- amorphous InGaZnO4 cooled from the melt at 270 K/ps, melt-quench model no. 8, without defects: r2SCAN ΔSCF (remark: such values missed their lab check; a learned potential made the glass) shift in mean XPS binding energy difference (O 1s − In 3d), referenced to crystalline In2O3 -0.01 eV, shift of the average ΔBE (O 1s − Ga 2p) from its value in crystalline β-Ga2O3 -0.44 eV, shift in mean XPS binding energy difference (O 1s − Zn 2p), referenced to crystalline ZnO -0.64 eV
- amorphous multicomponent oxide with In, Ga and Zn cations in a mole ratio of 2:1:1, melt-quench model no. 4, without defects: LAK ΔSCF on r2SCAN geometries (remark: such values missed their lab check; a learned potential made the glass) shift in mean XPS binding energy difference (O 1s − In 3d), referenced to crystalline In2O3 0.01 eV, shift of the average ΔBE (O 1s − Ga 2p) from its value in crystalline β-Ga2O3 -0.46 eV, shift in mean XPS binding energy difference (O 1s − Zn 2p), referenced to crystalline ZnO -0.40 eV